Simulation summary

* amorphous InGaZnO4 of low density (4.75 g/cm³), Ga atom (neighbours O at 1.82, 1.86, 1.87 and 1.89 Å; nearest metal In at 2.96 Å; 2.83 Å from the defect) at interstitial H (charge +1; as a hydroxyl; nearest metals In at 2.6 Å, In at 2.6 Å, Ga at 2.8 Å, Zn at 3.4 Å and In at 3.5 Å): DFT (r2SCAN) (remark: not checked against measurements; a learned potential made the glass; without the cell's charged background, about 0.2 eV higher per unit of positive charge; with the core hole its sign may differ) initial-state Ga 1s binding-energy shift (relative to its element's mean in the defect-free film) 0.20 eV, initial-state Ga 1s binding-energy shift (relative to the same atom without the defect) 0.22 eV